At the HISS level, O_i near the a-ZrO2/a-Al2O3 interface (layer: amorphous ZrO2, distance from interface 1: 2.7 Å, bonded atoms: 1 Al + 1 O (charge +2), 3 Al (charge -2)) (remark: one site in one model; includes a wider rearrangement of the stack; the defect moves or rebonds away from this site; not converged with the cell's size; its depth differs with its charge; the same calculation in HSE06 missed its lab check) shows a defect effective U parameter centered on charge state 0 of 1.42 eV and a defect effective U parameter centered on charge state -1 of -1.12 eV.

At the transition-state theory on rev-vdW-DF2//r²SCAN+rVV10 level, the reaction N-SiH(NMe2)2* + NH2 → N-SiH(NH2)(NMe2)* + NMe2 (ligand's substitution by a radical; following N-H* + SiH(NMe2)3 → N-SiH(NMe2)2* + HNMe2; the grafted Si is bonded to one NH of the surface) on β-Si3N4 (0001) surface with NH2 and NH densities of 6.0 and 6.0 nm⁻², respectively (lateral cell area of 1.50 nm²) (remark: not checked against measurements; a barrierless path may exist; an electron probably moves on adsorption; the surface has already gained unpaired spins) shows a log10 k (s⁻¹) for barrier crossing from the adsorbed state, 100 °C of 7.4, a log10 k (s⁻¹) for barrier crossing from the adsorbed state, 200 °C of 8.6, a log10 k (s⁻¹) for barrier crossing from the adsorbed state, 300 °C of 9.4 and a log10 k (s⁻¹) for barrier crossing from the adsorbed state, 400 °C of 10.0.